First-principles data

Compound & Symmetry & Method & Formation energy [eV per atom] \\
\hline
Hg$_{2}$SSe & I$\bar{4}$2d & PET-OMat-S (machine-learned potential) & -0.16 \\
tantalum tungsten nitride TaW$_{2}$N$_{3}$ & P4/mmm & HSE06 & -0.53 \\